DFT results

When brittle cleavage on a (0001) plane containing an interstitial hydrogen layer in SiC (space group P63mc) (4H polytype, 24.4 H per nm² or 2 per primitive cell of the plane, neutral cell, cut between atomic planes 1.89 Å apart, with Si outermost on one side and C on the other) is calculated with PBEsol on rescaled r²SCAN geometries (remark: not checked against measurements; may depend on the slab's thickness; the guests by themselves already part the crystal), the change in the rigid work of separation per H atom (from the pure crystal's) is -2.00 eV. When cleavage through a sheet of interstitial H in the (111) plane of Cu (space group Fm-3m) (4.52 H per nm² or 1 per 4 primitive cells of the plane, neutral cell, cut between atomic planes 2.06 Å apart) is calculated with PBEsol on rescaled r²SCAN geometries (remark: not checked against measurements), the change in the rigid work of separation per H atom (from the pure crystal's) is -0.59 eV, the peak traction (in rigid separation, estimated at r2SCAN's peak opening) is 21.6 GPa and the relative change in the peak traction (from the pure crystal's, estimated at r2SCAN's peak opening) is -9.1 %.